RPBE//r²SCAN+rVV10 predicts that the ligand transfer F* + Si(CH3)4 → CH3* + SiF(CH3)3, which hands CH3 to the added Ga atom (originally bonded to 6 F) on GaF$_3$(01$\bar{1}$2) with a single GaF$_3$ unit added (lateral cell area of 2.01 nm²) (remark: not checked against measurements; a surface atom is also pulled from its site) has a reaction energy (from the separated reactants to the adsorbed products, before desorption) of -1.39 eV. (RPA+rSE)@PBEsol//r²SCAN+rVV10 predicts that the reaction O(surface) + 2 HF(g) → 2 F(surface) + H2O(g) on rearranged form of fluorinated α-Al2O3(1-102), with terminal F and bridging F, after replacing 2.5 O per nm² by 2 F each (lateral cell area of 1.22 nm²) (remark: not checked against measurements; a rebuilt layer, which a real surface needn't reach) has a mean reaction energy (from zero up to this coverage) of -1.89 eV. PBE0-D3(BJ) on r²SCAN+rVV10 geometries gives one triplet O2 molecule in amorphous phase of Y$_2$Si$_2$O$_7$ (most stable site in a single supercell, center 2.59 Å from the nearest unperturbed host atom, shortest guest–host distance d(O–O) = 2.69 Å) (remark: not checked against measurements; a learned potential made the glass; the search can miss sites where the gas takes an electron or reacts) a solution energy (from the free gas, negative if bound) of 0.22 eV. HSE06 gives a defect pair of a missing O atom and a Sr-on-La substitution in A-lanthanum sesquioxide (charge 0, spin 1/2, on the O site with 6 La at a mean 2.73 Å, about Cs symmetry, nucleus: La with 6 O at 2.30 to 2.76 Å, 3.93 Å from the atom with the most spin, mean of 2 alike) a net spin on the atom (in its Voronoi cell) of 0.129 electrons, a net s spin on the atom (in its PAW sphere) of 0.003 electrons, a net p spin on the atom (in its PAW sphere) of 0.009 electrons, a net d spin on the atom (in its PAW sphere) of 0.015 electrons and a net f spin on the atom (in its PAW sphere) of 0.005 electrons. transition-state theory on RPBE//r²SCAN+rVV10 gives the reaction La-O-H* + AlMe3 → La-O-AlMe2* + CH4 (next cycle's ligand exchange; following O-H* + LaCp3 → O-La(C5H5)2* + CpH and then O-La(C5H5)2* + H2O → O-La(C5H5)(OH)* + CpH and then O-La(C5H5)(OH)* + H2O → O-La(OH)2* + CpH; the grafted La is bonded to two O and two OH of the surface) on α-cristobalite SiO2(101) with 4.9 single silanols per nm² (1.63 nm² cell) (remark: r2SCAN+rVV10 missed its lab check on barriers; the starting surface has a lower form) a log10 of the rate constant of crossing the barrier in s⁻¹ (from the adsorbed state, 100 °C) of 6.4, a log10 of the rate constant of crossing the barrier in s⁻¹ (from the adsorbed state, 200 °C) of 8.0, a log10 of the rate constant of crossing the barrier in s⁻¹ (from the adsorbed state, 300 °C) of 9.0 and a log10 of the rate constant of crossing the barrier in s⁻¹ (from the adsorbed state, 400 °C) of 9.7. PBEsol on HSE06 geometries gives a defect pair of a Zn-on-Ga substitution and a Zn-on-Ga substitution in wurtzite gallium mononitride (charge -1, spin 1/2, about Cs symmetry, nucleus: N with 3 Ga at 1.92 to 1.93 Å and 1 Zn at 2.02 Å, 3.21 Å from the atom with the most spin, mean of 2 alike) (remark: the sign means little, as η is near 1) a quadrupole coupling eQVzz/h of ¹⁴N of 0.39 MHz. PBEsol on r²SCAN+rVV10 geometries gives a substrate-free TiO$_2$ film (tetragonal rutile, P42/mnm) with (110) orientation and 6 layers of cations (bare 2×1 supercell of 38 Å² with 1 Si substituting for Ti, dopants in the surface cation layer) (remark: the same calculation in r2SCAN+rVV10 missed its lab check) a segregation energy from the film's middle (negative if favorable) of -0.042 eV per Si. optB88-vdW//rev-vdW-DF2 predicts that hydrogen transfer from cyclo[CH$_2$CH$_2$CH$_2$CH$_2$CH$_2$CH$_2$CHCH]* to the mixed Al–Cu-terminated η2-CuAl(001) surface (axes b < c < a), giving cyclo[CH$_2$CH$_2$CH$_2$CHCH$_2$CH$_2$CHCH]* + H* (remark: the same calculation in rev-vdW-DF2 missed its lab check) has an activation barrier from the adsorbed reactant of 2.21 eV and an energy of the transition state relative to the gas-phase reactant of 0.68 eV. RPBE on r²SCAN geometries predicts that Ca diffusion via vacancies in tungsten silicide in I4/mmm (substitutional on the Si site, paired with V_Si) (remark: not checked against measurements; activation energies built on it missed their lab check) has a migration barrier (within the (001) plane) of 1.37 eV, a upper bound on the migration barrier (in all three dimensions) of 2.20 eV and a top of the highest hop in which the guest moves (above the lowest guest-vacancy pair) of 0.13 eV. r²SCAN gives Ca on Al's site next to Mg on Al's site in wurtzite AlN in P63mc (in its lowest form at each charge) (remark: the spin is unsure; not checked against measurements) a relaxation volume (charge +1, Fermi level at the valence band top) of 16.9 Å³, a relaxation volume (charge +1, Fermi level at the conduction band bottom) of 23.6 Å³, a slope of the formation energy with tensile biaxial strain in the (001) plane (charge +1, Fermi level at the valence band top) of -330 meV/% and a slope of the formation energy with tensile strain under uniaxial stress along [100] (charge +1, Fermi level at the valence band top) of -118 meV/%. PBEsol on r²SCAN+rVV10 geometries gives the short-circuited TiN(111)/wz-Al$_{0.67}$Sc$_{0.33}$N(0001)/TiN(111) heterostructure with each electrode terminated by its Ti plane (8 cation layers, zigzag-chain ordered alloy, rock-salt TiN lattice-matched to the film, abrupt monodomain, interfacial electrode metal plane at the top interface substituted by Ru, polarization directed away from the top interface) (remark: not checked against measurements; the electrode is strained by up to 5.6%; an electrode reconstructed) an out-of-plane electric field in the film (negative if it opposes the polarization) of -0.3 MV/cm. ωB97M-V/C-PCM//B3LYP-D4 predicts that Si(GeH$_3$)(OH)F–GeH$_3$ + H2O (aqueous Si–Ge cleavage, SiGe cluster model) (in neat water with 3 additional explicit waters, associative route) (remark: this method missed its lab check; ωB97M-V's barriers for Ge and SiGe are far above those from measured etch rates) has a Gibbs energy barrier at 25 °C (largest rise from the reactants or any minimum reached first) of 78.4 kJ/mol and a log10 of the Eyring rate per bond in s⁻¹ (25 °C, in pure water) of -0.9. r²SCAN+rVV10//rev-vdW-DF2 gives SiIN(C(CH$_3$)(NCH(CH$_3$)$_2$))(CH(CH$_3$)$_2$)* → iPr-amd* + SiI* on Ni/Si-terminated NiSi(010) (axes b < a < c) (iPr-amd: N,N'-diisopropylacetamidinate) (remark: not checked against measurements) a reaction energy (each species adsorbed separately) of -0.85 eV. ωB97M-V//ωB97X-D3(BJ) gives the gas-phase dissociation Hf(NMe2)3(OAc)⁺ → Hf(NMe2)2(OAc)⁺ + NMe2 (remark: not checked against measurements) a dissociation energy at 0 K of 2.22 eV. TASK predicts that Ga vacancy near the pseudomorphic In$_{0.5}$Ga$_{0.5}$As/InP(001) interface (In$_{0.5}$Ga$_{0.5}$As side of interface 1, depth 8.1 Å, 4 As first neighbours) (remark: one site in one model; the defect moves or rebonds away from this site; not converged with the cell's size; a broken-symmetry spin state; the same calculation in HSE06 missed its lab check) has an effective correlation energy U (charge 0) of -0.61 eV. r²SCAN-D4/SMD//B3LYP-D4 with 12 explicit outer waters gives the aqueous reaction [WO$_3$(OH)]⁻ + C$_2$H$_5$NO$_2$ → [WO$_2$(C$_2$H$_4$NO$_2$)(OH)$_2$]⁻ (ligand, in any protonation state: acetohydroxamate) (remark: not checked against measurements, and ωB97M-V/SMD's mean absolute error on binding constants is 2.5 log units) a log10 of the equilibrium constant at 25 °C of 5.6. RPBE//r²SCAN+rVV10 gives the reaction F* + H* → HF(g) (recombinative desorption) at facing atoms of two dimer rows (Si-F and Ge-H) on otherwise clean silicon (001)-(2×1) surface (2.36 nm² slab cell) (remark: not checked against measurements; a bare dimer is flat rather than buckled in some state; a state with two lone dangling bonds may have a lower, spin-polarized form) a reaction energy (to the separated products) of 1.67 eV. r²SCAN+rVV10 predicts that the band of the rock of SH2 bonded to Zn (mixed with the wag of SH2 bonded to Zn; 3 modes per cell) at the reacting site before the step S-H* + SiMe3(NMe2) → S-SiMe3* + HNMe2 on H$_2$S/zb-ZnS(110) (one molecule per top-layer Zn, 1/3 dissociated into SH and H) (lateral cell size 1.2 nm²) (remark: not checked against measurements) has an infrared intensity (per cell, field normal to the surface) of 3.3 km/mol. r²SCAN ΔSCF gives an O atom (of a hydroxyl; neighbours Ga at 1.91 Å (which has 5 O), Ga at 1.99 Å (5 O); H at 0.989 Å; 0.99 Å from the defect) at interstitial H (charge -1; as a hydroxyl; nearest metals In at 2.4 Å, Ga at 2.4 Å, Ga at 2.5 Å, Ga at 2.8 Å and Ga at 3.1 Å) in In-Ga-O in the amorphous phase (In:Ga at. ratio 1:1) (remark: a learned potential made the glass; it may ionize in a larger cell; metals trap two of the electrons, and in HSE06 such forms are almost never as stable as charge +1; without the cell's charged background, about 0.2 eV higher per unit of positive charge) a core-level O 1s binding-energy shift (relative to its element's mean in the defect-free film) of 1.16 eV. r²SCAN predicts that an O atom (bonded to 2 In and 2 Zn; 3.53 Å from the defect) at an O vacancy holding one H (charge +1; as H on metal; the missing O was bonded to 1 In and 3 Zn; nearest metals In at 1.8 Å, Zn at 2.1 Å, Zn at 2.3 Å, Zn at 3.1 Å and Zn at 3.3 Å) in In-Zn-O in the amorphous phase (In:Zn at. ratio 1:1) (remark: not checked against measurements; a learned potential made the glass; includes a lasting rearrangement of the glass; without the cell's charged background, about 0.2 eV higher per unit of positive charge; with the core hole its sign may differ) has an initial-state O 1s binding-energy shift (relative to its element's mean in the defect-free film) of 0.65 eV and an initial-state O 1s binding-energy shift (relative to the same atom without the defect) of 0.23 eV. RPBE//rev-vdW-DF2 gives CH3NH2 adsorbed on Al/Cu-terminated θ-CuAl2(101) (remark: the same calculation in rev-vdW-DF2 missed its lab check on binding energies) a harmonic free energy of adsorption at 10 Pa (200 °C) of 0.67 eV, a harmonic free energy of adsorption at 10 Pa (300 °C) of 0.91 eV and a harmonic free energy of adsorption at 10 Pa (400 °C) of 1.14 eV. rev-vdW-DF2 predicts that AlF$_2$ adsorbed on the Al-terminated Al$_3$Ta(110) surface pre-covered by 8.6 C nm⁻² (simulation cell of 1.4 nm² in the surface plane) (remark: the surface itself rearranges; the layer rearranges into a lower form than its reference; the layer has a lower arrangement that the search missed; may include a further rebuilding of the surface) has a shortest bond from adsorbate Al to surface Al of 2.68 Å, a shortest bond from adsorbate Al to surface Ta of 2.68 Å, a shortest bond from adsorbate F to surface Al of 1.86 Å and a Al-F bond length within the adsorbate of 1.87 Å. LAK on r²SCAN geometries predicts that fluorine-doped TiO$_2$ in the anatase (I41/amd) structure (F on 3.12% of O sites, 1.8×10²¹ F atoms per cm³) (without spin-orbit coupling, periodic arrangement of neutral dopant atoms, undoped bulk r2SCAN cell dimensions) (remark: not checked against measurements) has a Fermi level above the conduction band edge (undoped host with as many electrons in jellium) of 0.438 eV. r²SCAN predicts that an O vacancy with added 2 H near the interface of monoclinic HfO2(001) on amorphous SiO2 (2.0 Å into the amorphous SiO2 from interface 1) (remark: one site in one model; a metastable level in HSE06; the passivant doesn't stay bonded at the defect; the same calculation in HSE06 missed its lab check) has a transition level above valence band of monoclinic HfO2 (+4/+3) of 3.15 eV and a transition level above valence band of monoclinic HfO2 (+3/+2) of 0.16 eV.